Calculated properties

gaseous OsBr, name: osmium monobromide; PBE0-D3(BJ)//ωB97X-D3(BJ) (remark: not checked against measurements); negative-ion vertical detachment energy 2.23 eV
gaseous MoCp2(NH2)2, name: diamidobis(cyclopentadienyl)molybdenum; ωB97M-V//ωB97X-D3(BJ) (remark: not checked against measurements; a ground state's spin is unsure; spin-contaminated); negative-ion vertical detachment energy 1.18 eV
gaseous Ga(Me-amd), name: (N,N'-dimethylacetamidinato)gallium; CCSD(T)//ωB97X-D3(BJ) (remark: not checked against measurements; the ion is at best metastable); VDE of the anion after isomerisation 0.25 eV
gaseous Ni(OMe), name: methoxonickel; B2GP-PLYP-D3(BJ)//ωB97X-D3(BJ) (remark: not checked against measurements; a ground state's spin is unsure; spin-contaminated; an electronic state is unsure; not a one-electron transition, so may not be a spectrum's first strong band); negative-ion vertical detachment energy 1.48 eV